DFT results

At the DFT-HSE06 level, an ultrathin sheet of HgGeTe₂ (remark: doubtful) shows an ionization energy of 5.17 eV.
According to DFT-PBEsol, an ultrathin sheet of TiSn₃S₇Se has a computed smallest direct gap of 0.475 eV.
According to DFT-PBE, LuSc₃Ga₂Al₂O₁₂ in R3, No. 146 (+2.4% axial strain in the [0001] direction) has a volume of 10.8 Å³/atom.
At the MACE-MPA-0 (machine-learned potential) level, Sc2MgCdIn2O8 in Pm shows a volume of 13.8 Å³/atom.
According to WC, an ultrathin sheet of cadmium diiodide has a lowest optical phonon at the zone centre (negative if imaginary) of 56.41 cm⁻¹.
According to PBE+U, Cs2Fe2O3 in I213 has a lattice constant a of 8.884 Å.
At the DFT-PBE level, Sb₃InO₄Se₂ in Amm2, No. 38 (P = 16 GPa) shows a density of states within about 0.2 eV of the Fermi level of 0.065 states/eV per atom.
According to AM05, SrLi4CTe in R3m has an energy of formation of -0.20 eV/atom.
According to DFT (LDA), GaAlP₂ (gallium aluminum phosphide) in P4̄m2, No. 115 has a volume of 20.0 Å³/atom.
At the DFT-PBE level, HfTa₂C₃ (hafnium tantalum carbide) in C2/m, No. 12 shows a lattice constant a of 5.546 Å, a lattice constant b of 9.609 Å, a lattice constant c of 5.557 Å, a density of 13.71 g/cm³, a mean distance to the nearest neighbour of 2.252 Å and a β of the conventional cell of 109.4 °.
At the DFT-PBE level, AsGaY₂N₄ in Pm, No. 6 (remark: doubtful: it includes the strain energy of another functional's geometry) shows an energy of formation of -0.65 eV/atom.
According to AM05, chromium(III) nitride in P6̄m2, No. 187 ((112̄0) in-plane biaxial strain of -2.4%) has a density of states within about 0.2 eV of the Fermi level of 0.663 states/eV per atom, a mean Fermi velocity of 3.502 10⁵ m/s, an energy relative to the unstrained cell of 28.84 meV/atom and a mean in-plane stress, positive in tension of -25.18 GPa.
According to AM05, MgCdGa₄O₈ (magnesium cadmium gallium oxide) in F4̄3m, No. 216 (under uniaxial strain of +2% in the [110] direction, other dimensions fixed) has a mean electron mass of 0.23 m_e.
At the r2SCAN+D3(BJ) level, Au₅HCl₄ in I4/mmm, No. 139 (using the Au₅HBr₄ cell parameters) shows a lowest optical phonon at the zone centre (negative if imaginary) of -495.5 cm⁻¹.
According to DFT-r2SCAN, CsCl-type LiAu in Pm-3m (+1% biaxial strain in the (111) plane) has a computed band gap of 0.00 eV.
At the vdW-DF-cx level, AgBiO₂ (silver bismuth oxide) in P4mm, No. 99 (remark: doubtful: it includes the strain energy of another functional's geometry) shows an energy of formation of -0.66 eV/atom.